Computed values

| Crystal | System | Theory | Remark | Result |
|---|---|---|---|---|
| reaction Hf(NH2)Cp2Cl* → HfCp2Cl* + NH2* on Hf/N-terminated HfN(100) | - | harmonic transition-state theory on rev-vdW-DF2 | this method missed its lab check on barriers | log10(k_f/s⁻¹) at 200 °C 4.5; log10(k_f/s⁻¹) at 300 °C 5.9; log10(k_f/s⁻¹) at 400 °C 6.9; base-10 logarithm of the per-site reverse rate constant in s⁻¹ at 300 °C and unit coverages 9.6 |
| monolayer GaSe-type InS on a polar α-In2Se3-type In2S3 monolayer | 1×1 on 1×1 supercells, polar layer strained to fit, its dipole pointing away from the GaSe-type InS on its sixfold side | r2SCAN+rVV10 | not checked against measurements | interlayer binding energy 15.51 meV Å⁻²; van der Waals gap (distance between facing atomic planes) 2.980 Å; electrostatic potential difference (top vacuum minus bottom vacuum) -1.585 V; electron transfer from the polar layer to GaSe-type InS -1.35 ×10¹² cm⁻² |
| O(2×1)/Mo(110) with threefold-hollow adsorption at θ_O = 0.5 | C atom (bonded to 3 F and C; one of 2 alike) of intact adsorbed hexafluoroacetylacetone (enol), surface coverage 0.89 nm⁻² | RPBE ΔSCF on r2SCAN+rVV10 geometries | not checked against measurements; at best metastable, as a reacted form is lower | core-level C 1s binding-energy shift (relative to C bonded to 3 F and C in gaseous Hhfac, a mean over 2 such atoms, after adding the adsorbate-free surface's work function) -2.17 eV |
| ZnF2(110) surface with one added formula unit of ZnF2 | reaction Zn(PMe3)2* + 2 F* → ZnF2(PMe3)2(g) at the added Zn atom (originally bonded to 5 F), cell area 1.65 nm² | HSE06-D3(BJ)//r2SCAN+rVV10 | not checked against measurements; a state may be metastable | etch product desorption energy 3.41 eV |